Q: What does TM give for monoclinic NbSn2Se2S4 [C2/m, No. 12]?
A: The density of states within about 0.2 eV of the Fermi energy is 0.259 states/eV per atom.

Task: estimate the SCAN result for hexagonal KSnAs [P6_3mc, No. 186] (-2% biaxial strain parallel to (10-10)).
Answer: conduction-band effective mass 0.11 mₑ

Task: estimate the r2SCANh result for monoclinic BaTa2S6 [C2/m, No. 12] (+2% biaxial strain in (100), no Poisson relaxation).
Answer: computed bandgap 2.1 eV

Q: What does AM05 give for tetragonal Sc5OsPd4 [P4/mmm, No. 123]?
A: The density of states within about 0.2 eV of the Fermi energy is 0.525 states/eV per atom.

Task: estimate the HSE06 result for cubic Pb4SO3 [P-43m, No. 215] (remark: doubtful: it includes the strain energy of another functional's geometry).
Answer: enthalpy of formation -0.7 eV per atom

Q: What does r2SCAN give for rhombohedral NaNCO [R3m, No. 160]?
A: The harmonic average of the effective mass of holes over crystal directions is 2.382 mₑ.

Task: estimate the MACE-MPA-0 (machine-learned potential) result for orthorhombic PdNi2B [Cmcm, No. 63].
Answer: isotropic shear modulus μ (Hill approximation) 68.69 GPa, aggregate Young's modulus Y (VRH) 185.1 GPa, Poisson's ratio (Voigt–Reuss–Hill average) 0.347, polycrystalline longitudinal elastic wave velocity vl 5.656 km s⁻¹, aggregate shear-wave velocity VS 2.735 km s⁻¹ and Debye temperature from elastic constants 416.5 K

Task: estimate the PBEsol result for Ni7Cu2 [C2/m].
Answer: average volume per atom 11 Å^3/atom

Q: What does r2SCAN+rVV10 give for hexagonal V3AlN2 [P6_3/mmc, No. 194]?
A: The average volume per atom is 11 Å^3/atom.

Q: What does HSEsol give for rhombohedral BeHgZn2Se4 [R3m, No. 160] (+3% strain applied along the [0001] axis)?
A: The computed bandgap is 1.0 eV.

Q: What does PBEsol give for monoclinic PbSbSe2I [C2/m, No. 12] (at 1.5 gigapascals)?
A: The computed direct band gap is 0.876 eV.

Task: estimate the WC result for monoclinic Mg2HgO3 [P2/m, No. 10].
Answer: computed bandgap 0.0 eV